First-principles data

r²SCAN+D3(BJ) predicts that C8H32N4O16P4 (space group I-4) (at 2 GPa) has a lowest zone-centre optic mode frequency (negative when imaginary) of 55.77 cm^-1. PET-MAD-S 1.6 (machine-learned potential) predicts that Ga₂Al₄P₃Sb₃ (space group Pmm2, No. 25) has a lowest zone-centre optic mode frequency (negative when imaginary) of 47.94 cm^-1. SevenNet-l3i5 (machine-learned potential) predicts that Hf₆ZrTiO₂ (space group P4/mmm, No. 123) has a lowest zone-centre optic mode frequency (negative when imaginary) of 47.49 cm^-1. PET-OMat-S (machine-learned potential) predicts that Cd₆S₂SeTe₃ (space group P3m1, No. 156) has a lowest zone-centre optic mode frequency (negative when imaginary) of 17.82 cm^-1. HSE06 gives Fe₃RhSi₄ (space group R3, No. 146) (remark: doubtful) a lowest zone-centre optic mode frequency (negative when imaginary) of 176.6 cm^-1. SevenNet-0 (machine-learned potential) predicts that LiSc₂OsO₆ (space group P2₁/c, No. 14) has a lowest zone-centre optic mode frequency (negative when imaginary) of 34.55 cm^-1. PET-OMAD-S (machine-learned potential) gives La₂PdAs₂ (space group P6₃/mmc, No. 194) a lowest zone-centre optic mode frequency (negative when imaginary) of 34.84 cm^-1. rVV10 predicts that C4H3Cl2NS (space group P21/c) (at 6 GPa) has a lowest zone-centre optic mode frequency (negative when imaginary) of 29.02 cm^-1. PET-OMat-S (machine-learned potential) predicts that TaMoSi₂C₄ (space group P3m1, No. 156) has a lowest zone-centre optic mode frequency (negative when imaginary) of 34.07 cm^-1. PBEsol gives Pd₅Ag₂Se (space group I4mm, No. 107) a lowest zone-centre optic mode frequency (negative when imaginary) of 37.70 cm^-1. MACE-MPA-0 (machine-learned potential) predicts that Ti₂Pd₅Cu (space group I4/mmm, No. 139) has a lowest zone-centre optic mode frequency (negative when imaginary) of 70.10 cm^-1. r²SCAN predicts that Zr₇W₆O₃₀ (space group P3, No. 143) has a lowest zone-centre optic mode frequency (negative when imaginary) of 47.19 cm^-1. EAM (force field) gives Fe₇Co₉ (space group I4/mmm, No. 139) a lowest zone-centre optic mode frequency (negative when imaginary) of 92.10 cm^-1. PBEsol gives CsAgCdSe₂ (space group I-4m2, No. 119) a lowest zone-centre optic mode frequency (negative when imaginary) of 42.39 cm^-1, a strong-absorption onset (α = 10 μm⁻¹) of 2.124 eV, a reflectivity at 589 nm of 26.12 %, a RI at 589 nm of 3.016, an imaginary part of the refractive index at 589 nm of 0.448 and a RI at 193 nm of 1.610. vdW-DF2 predicts that CdGaAsSe (space group R3m, No. 160) has a lowest zone-centre optic mode frequency (negative when imaginary) of 42.49 cm^-1. MACE-MPA-0 (machine-learned potential) predicts that KHf2PbO6 (space group C2/c) has a lowest zone-centre optic mode frequency (negative when imaginary) of -166.0 cm^-1. PET-OMat-S (machine-learned potential) predicts that Ag₃PS₄ (space group I-42m, No. 121) has a lowest zone-centre optic mode frequency (negative when imaginary) of 25.89 cm^-1. PET-OMat-S+D3(BJ) (machine-learned potential) predicts that Cu₂GaAsSe₄ (space group I-4, No. 82) has a lowest zone-centre optic mode frequency (negative when imaginary) of 37.76 cm^-1. r²SCAN+rVV10 predicts that C₁₀H₂₄N₂NiO₆ (space group C2, No. 5) (pressure: 4 GPa) has a lowest zone-centre optic mode frequency (negative when imaginary) of -52.02 cm^-1. PET-OMat-S (machine-learned potential) gives TiNb₂TaC₄ (space group P2/m, No. 10) a lowest zone-centre optic mode frequency (negative when imaginary) of 113.5 cm^-1. MACE-MPA-0 (machine-learned potential) gives Li8SnPbO8 (space group Amm2) a lowest zone-centre optic mode frequency (negative when imaginary) of 92.65 cm^-1. PBEsol+D3 predicts that NaIBr₂ (space group R-3m, No. 166) (remark: doubtful: it relaxed to a cell whose proportions differ from the given one's by over 8%) has a lowest zone-centre optic mode frequency (negative when imaginary) of 61.81 cm^-1. rev-vdW-DF2 predicts that Zn₂STe (space group R3m, No. 160) has a lowest zone-centre optic mode frequency (negative when imaginary) of 58.79 cm^-1. SevenNet-0 (machine-learned potential) gives Zr₄TiS₅ (space group C2/m, No. 12) a lowest zone-centre optic mode frequency (negative when imaginary) of 30.12 cm^-1.